## Ta6CN2 (P312), element: N, hole: whole
r²SCAN, with a whole hole results
energy of the first inflection in the nitrogen K-edge XANES in the full core-hole (FCH) approximation: 398.8 eV
position of the first N K-edge XANES peak (full core hole): 399.3 eV
absorption cross-section at the first N K-edge peak with a full core hole: 1.245 Mb
photon energy of the most intense N 1s NEXAFS resonance with a full core hole: 402.6 eV